DFT results

Crystal; Case; Functional; Remark; Change in C 1s binding energy from that of C bonded to one N and 3 H in bis(dimethylamino)dimethylsilane vapour [eV]
(101) surface of α-cristobalite SiO₂ with a single-silanol density of 4.9 nm⁻²; "C atom (in C4H12NOSi; bonded to 3 H and N; one of 2 alike) of the adsorbed product of the step O-SiMe2(NMe2)* + N2O → O-SiMe(NMe2)(OMe)* + N2 (earlier: SiMe2(NMe2)2 binds at O-H and loses NMe2 as HNMe2), at a coverage of 0.61/nm²"; HSE06 ΔSCF on r2SCAN+rVV10 geometries; "not checked against measurements; the product may have lower forms"; 0.37